Within harmonic transition-state theory on optB88-vdW//rev-vdW-DF2, N₂H₄* + Cl* → NH₂NH* + HCl* on Rh(111) (remark: the same calculation in rev-vdW-DF2 missed its lab check on barriers) is found to have a log10 of the forward rate constant in s⁻¹ at 200 °C, per site at unit coverages of -0.6, a log10 of the forward rate constant in s⁻¹ at 300 °C, per site at unit coverages of 1.8, a log10 of the forward rate constant in s⁻¹ at 400 °C, per site at unit coverages of 3.5 and a log10(k_rev/s⁻¹) at 300 °C, per site at unit coverages of 9.0.

Within LAK on r²SCAN geometries, an In atom (bonded to 5 O; 3.34 Å from the defect) at interstitial H (charge -1; as H on metal; nearest metals Ga at 1.6 Å, Zn at 2.4 Å, In at 2.7 Å, In at 3.3 Å and In at 3.3 Å) in amorphous mixed oxide of indium, gallium and zinc in the atomic proportions 2:1:1 (remark: such values missed their lab check, which had only other elements; a learned potential made the glass; usually not the lowest form at this charge) is found to have a ¹¹⁵In NQCC (C_Q) of 164 MHz.

the gas-phase dissociative ionization e⁻ + GeMe3Cl → GeMe3⁺ + Cl + 2 e⁻ was studied in r²SCAN-D4//ωB97X-D3(BJ) (remark: not checked against measurements), where its thermodynamic threshold energy at 0 K equals 10.80 eV.

antipolar orthorhombic (Pbca) Hf₀.₅Zr₀.₅O₂ with Sn on 6.25% of cation sites and uncompensated O vacancies on 3.12% of O sites (unstressed, disorder represented by a single Hf₁₅Zr₁₅Sn₂O₆₂ quasirandom cell) was studied in HSE06 on r²SCAN+rVV10 geometries (remark: not checked against measurements), where its calculated bandgap (counting any defect levels) equals 3.63 eV.

Within harmonic transition-state theory on r²SCAN+rVV10//rev-vdW-DF2, the reaction WO(C2H4)F3* → WOF3* + C2H4* on W(110) (remark: the same calculation in rev-vdW-DF2 missed its lab check on barriers) is found to have a log10 of the rate constant of the forward reaction in s⁻¹ at 200 °C of 9.3, a log10 of the rate constant of the forward reaction in s⁻¹ at 300 °C of 10.0, a log10 of the rate constant of the forward reaction in s⁻¹ at 400 °C of 10.5 and a log10(k_rev/s⁻¹) at 300 °C, per site at unit coverages of 2.1.

the third transition state in the aqueous cleavage of the Si-O bond of Si(OH)3-OSi(OH)F2 (a cluster model of SiO2) by water (helped by H3PO4) (3 further explicit waters, etchant at 1 mol/L, associative path; at this point: Si-O breaks and H transfer) was studied in ωB97M-V/SMD//B3LYP-D4, where its Wiberg bond index of the Si–O bond to the leaving group equals 0.34, its IAO-derived charge of the silicon center equals 1.89 e and its leaving O atom charge (IAO) equals -0.93 e.

Mg and Ta co-doped wurtzite GaN (16.7% and 8.33% of cation sites, respectively) (zero pressure, one Ga₃₆Mg₈Ta₄N₄₈ SQS, single-domain state) was studied in r²SCAN+rVV10 (remark: this method missed its lab check), where its piezoelectric tensor component d33 equals 4.8 pm/V, its piezoelectric tensor component d31 equals -2.1 pm/V, its piezoelectric tensor component d15 equals -3.3 pm/V and its d33,f with in-plane substrate clamping, along c equals 3.41 pm/V.

The reaction MoCl5 → MoCl4* + Cl* at a full inhibitor layer of butyl(dimethylamino)dimethylsilane (bound by SiMe2(nBu)(NMe2) → SiC8H20N* + ½ H2; 2.0 per nm²) on bare molybdenum(110) (1.54 nm² supercell) was studied in rev-vdW-DF2//r²SCAN+rVV10 (remark: not checked against measurements; other bonds change too; the inhibitors move aside, over an unknown barrier), where its ΔE_r for forming the adsorbed products from the non-interacting reactants equals -5.98 eV.

Heusler Pd₂HfAl was studied in TASK (remark: not checked against measurements; the lattice has imaginary phonons at 295 K in one or more functionals), where its product of bulk resistivity and electron mean free path, ρ₀λ, for constant mean free path equals 10.9 ×10⁻¹⁶ Ω m².

Within r²SCAN + T-matrix and Boltzmann transport, Ni_B in cubic BAs (q = -1, S = 2/2, without phonon–carrier scattering, n_def = 1×10²⁰ cm⁻³) (remark: this method missed its lab check on dopants that give free carriers; leaves out scattering by the defect's spin or reorientation) is found to have an average rate of phonon scattering by defects at 1.5 THz of 90 ns⁻¹, an average rate of phonon scattering by defects at 2 THz of 450 ns⁻¹, an average rate of phonon scattering by defects at 3 THz of 49 ns⁻¹, an average rate of phonon scattering by defects at 4 THz of 110 ns⁻¹, an average rate of phonon scattering by defects at 6 THz of 70 ns⁻¹ and an average rate of phonon scattering by defects at 8 THz of 62 ns⁻¹.

A C atom (bonded to 3 H and C) of intact adsorbed acetic acid on amorphous Al₂O₃ surface at a coverage of 7.2 F atoms per nm² (surface coverage 0.90 nm⁻²) was studied in PBEsol ΔSCF on r²SCAN+rVV10 geometries (remark: its lab check passed, but had no case like this; one small patch, and a learned potential made the glass; the surface is metastable, as it has a lower form), where its binding energy E_b of the carbon 1s level with respect to the vacuum level of the surface without adsorbates (calibrated to one measured line) equals 292.59 eV.

SnO2 (P42/mnm) with Sb on 4.17% of the Sn sites (1.1×10²¹ cm⁻³) (periodic array of neutral dopants, at the undoped r2SCAN lattice, no spin-orbit coupling) was studied in DFT (r2SCAN) (remark: not checked against measurements), where its band velocity renormalization v/v_undoped at the Fermi surface (corrected for Brillouin-zone folding) equals 1.01, its spectral weight of the band crossing E_F after unfolding equals 93 %, its proportion of the band's wavefunction weight on Sb sites at E = E_F equals 7.2 % and its contribution of the replaced host atom to the band at the Fermi surface before doping equals 2.2 %.

Within DFT (LDA), the AbBcA BaCcB structure of bilayer α-In₂Se₃ with octahedral sides in and tetrahedral sides out (biaxially strained by +2%, stacking written from the bottom layer up, anion sites capitalized) (remark: not checked against measurements) is found to have a distance from the top atomic plane of the lower layer to the bottom atomic plane of the upper layer of 2.734 Å, a ΔV (top vacuum − bottom vacuum) of 43.0 mV, an interlayer shear mode (SM) frequency for rigid layers of 14.7 cm^-1, an interlayer breathing frequency ω_LB in the rigid-layer model of 24.2 cm^-1 and a difference in mean electrostatic potential at the atomic sites (upper layer minus lower) of 44.0 mV.

Within DD-PBE0, missing oxygen atom in amorphous Ga-Zn oxide with an Ga-to-Zn atomic ratio of 1:2 (structure 3, 156 atoms per cell, E_F = E_C, μ = ½E(O₂)) (remark: a learned potential made the glass; not checked against measurements) is found to have a defect formation energy at the lowest-energy site, q = +2 of 4.51 eV and a defect formation energy at the lowest-energy site, q = 0 of 2.81 eV.

Within CCSD(T)//PBE0-D3(BJ), the gas-phase reaction Si(SiMe3)Cl3 → SiCl3 + SiMe3 is found to have a bond dissociation enthalpy at 298 K of 347.8 kJ mol⁻¹.

Nb on Zr's site in Pb2ZrTiO6 (R3m) was studied in hybrid DFT (HSE06), where its nearest-neighbor Nb-O distance (charge state +1) equals 1.86 Å, its displacement of Nb from the lattice site in charge state +1 equals 0.01 Å, its nearest-neighbor Nb-O distance (charge state 0) equals 1.85 Å, its displacement of Nb from the lattice site in charge state 0 equals 0.04 Å, its nearest-neighbor Nb-O distance (charge state -1) equals 1.88 Å and its displacement of Nb from the lattice site in charge state -1 equals 0.06 Å.

gaseous WH2Cl⁻ (quintet, anion of: chlorodihydridotungsten) was studied in ωB97X-D3(BJ), where its W partial atomic charge (Hirshfeld) equals -0.16 e, its Hirshfeld atomic charge of each H equals -0.21 e, its Cl partial atomic charge (Hirshfeld) equals -0.42 e, its spin population (Hirshfeld) of the tungsten atom equals 3.75, its Hirshfeld spin population on each H atom equals 0.07 and its spin population (Hirshfeld) of the chlorine atom equals 0.12.

An O atom (bonded to 2 In and 1 Zn; 3.17 Å from the defect) at interstitial H (charge -1; as H on metal; nearest metals In at 1.8 Å, In at 2.1 Å, Zn at 2.2 Å, Zn at 2.8 Å and Ga at 3.0 Å) in amorphous In-Ga-Zn oxide (In:Ga:Zn = 4:1:1) was studied in HSE06 on r²SCAN geometries (remark: such values missed their lab check; a learned potential made the glass; the structure isn't a minimum in HSE06; usually not the lowest form at this charge), where its ¹⁷O quadrupolar coupling constant C_Q equals 2.26 MHz.

layered hexagonal Al₀.₆₇Sc₀.₃₃N (layers constrained to be planar) co-doped with 4.17% Be on the cation sublattice and 4.17% O on the anion sublattice (unstressed, disorder represented by a single Al₃₀Sc₁₆Be₂N₄₆O₂ quasirandom cell) was studied in HSE06 on r²SCAN+rVV10 geometries (remark: not checked against measurements), where its energy relative to the wurtzite-type (B4) structure equals 89.3 meV per formula unit.

Within DFT (r2SCAN), a single interstitial Mg atom in a-TaC (atom relaxed after insertion at the largest voids, unweighted mean over sites) (remark: this method missed its lab check; a learned potential made the glass; the glass settled further at some sites; other atoms move most in some hops; single hops understate the barrier to diffusion) is found to have a lowest barrier for a single hop of 1.93 eV and a saddle-point solution energy of the lowest-barrier hop vs. bulk Mg of 1.29 eV.

a pair of neutral Ar and Ga atoms in vacuum (b = 0 trajectory on the lowest electronic state found, as a function of relative translational energy) was studied in scalar-relativistic LDA (remark: not checked against measurements), where its minimum internuclear distance at a collision energy of 1 eV equals 2.129 Å, its minimum internuclear distance at a collision energy of 3 eV equals 1.859 Å, its minimum internuclear distance at a collision energy of 10 eV equals 1.548 Å, its minimum internuclear distance at a collision energy of 30 eV equals 1.271 Å, its minimum internuclear distance at a collision energy of 100 eV equals 0.970 Å and its minimum internuclear distance at a collision energy of 300 eV equals 0.720 Å.

Within TASK on r²SCAN geometries, In2O3 (Ia-3) with Si on 6.25% of the In sites (1.9×10²¹ cm⁻³) (periodic array of neutral dopants, site beside 6 O, at the undoped r2SCAN lattice, site symmetry -3, no spin-orbit coupling) (remark: not checked against measurements; another form is close in energy, and other methods may prefer it) is found to have a band velocity renormalization v/v_undoped at the Fermi surface (corrected for Brillouin-zone folding) of 0.97, a spectral weight of the band crossing E_F after unfolding of 93 %, a proportion of the band's wavefunction weight on Si sites at E = E_F of 1.1 % and a contribution of the replaced host atom to the band at the Fermi surface before doping of 3.4 %.

Within HISS, Irᵢ in β-Si₃N₄ (overall spin moment 1 μB when the defect charge is -2, 0 μB when it is -3, metastable arrangement when it is -2) (remark: one charge is never the lowest (negative U)) is found to have a total mass-weighted distortion ΔQ (-2/-3) of 3.59 amu^½ Å and a largest shift in atomic position between the relaxed -2 and -3 charge states of 0.26 Å.

Within r²SCAN+rVV10, polar orthorhombic Hf₀.₅Zr₀.₅O₂ whose cation sites are 6.25% Y and 6.25% Ga, with 3.12% of the O sites vacant to compensate (stress-free, one Hf₁₄Zr₁₄Y₂Ga₂O₆₂ SQS, homogeneous ferroelectric reversal along the tetragonal-mediated path) (remark: the tetragonal structure is distorted) is found to have a transition-state cell volume normalized per cation site of 33.90 Å^3 and a calculated bandgap (at the transition state) of 3.86 eV.

Within HSE06 on r²SCAN+rVV10 geometries, monoclinic (P21/c) Hf₀.₅Zr₀.₅O₂ with Gd on 12.5% and Ge on 6.25% of cation sites and compensating vacancies on 3.12% of O sites (unstressed, disorder represented by a single Hf₁₃Zr₁₃Gd₄Ge₂O₆₂ quasirandom cell) (remark: not checked against measurements; 4f levels left out) is found to have a HOMO energy relative to the polar Pca2_1 phase, anion-aligned of 0.14 eV and a conduction-band-minimum shift from the polar Pca21 phase's value, anion-aligned of 0.08 eV.

Within DFT (LDA), polar o-ZrO₂ co-doped with cation-site Ga (6.25%) and anion-site F (3.12%) (unstressed, one Zr₃₀Ga₂O₆₂F₂ special quasi-random structure, single-domain, long axis labelled 1, positive 3 along the polarization relative to the fluorite parent phase) (remark: not checked against measurements) is found to have a piezoelectric tensor component d33 of -3.1 pm/V, a piezoelectric tensor component d31 of -2.3 pm/V, a piezoelectric tensor component d32 of -2.7 pm/V, a piezoelectric tensor component d15 of -4.9 pm/V, a piezoelectric tensor component d24 of 11.0 pm/V and a d33,f with in-plane substrate clamping, along c of -4.77 pm/V.

Within CCSD(T)//ωB97X-D3(BJ), gaseous AlH(OMe)2 (name: hydridodimethoxoaluminium) (remark: not checked against measurements; the ion is at best metastable) is found to have an AEA of 0.02 eV and a vertical electron detachment energy of the anion of 0.99 eV.

Randomly placed S atoms on N sites in Ta2N (P-3m1) (12.1 per 100 lattice sites, or 36% of the N sites) was studied in LDA on PBEsol geometries, where its DOS at E_F equals 0.50 states/(eV atom).

Within optB88-vdW//rev-vdW-DF2, the reaction H2* + F* → HF* + H* on Mo/Si-terminated tetragonal MoSi2(110) (remark: the same calculation in rev-vdW-DF2 missed its lab check) is found to have an activation energy relative to the separately adsorbed reactants of 1.15 eV.

An O atom (bonded to 4 In; 2.83 Å from the defect) at an O vacancy holding one H (charge +1; as H on metal; the missing O was bonded to 4 In; nearest metals In at 2.1 Å, In at 2.3 Å, In at 2.3 Å, In at 2.5 Å and Ga at 3.5 Å) in amorphous mixed oxide of indium, gallium and zinc in the atomic proportions 3:1:2 was studied in LAK on r²SCAN geometries (remark: such values missed their lab check; a learned potential made the glass), where its ¹⁷O quadrupolar coupling constant C_Q equals -1.62 MHz.

Within ωB97X-D3(BJ), gaseous TaF3Cl⁺ (singlet, cation of: chlorotrifluorotantalum) is found to have a center–ligand internuclear distance R(Ta–F) of 1.807 Å, an interatomic distance d(Ta-Cl) of 2.197 Å, a Cl-Ta-F bond angle of 109 ° and a F-Ta-F bond angle of 110 °.

A vanadium substitutional in hcp Ru was studied in DFT (PBEsol) (remark: this method missed its lab check), where its defect relaxation volume equals -0.5 Å^3, its biaxial strain coefficient of the formation energy, (001) plane, tensile strain positive equals 22 meV/% and its strain derivative of the defect formation energy under uniaxial tension along [100] equals 8 meV/%.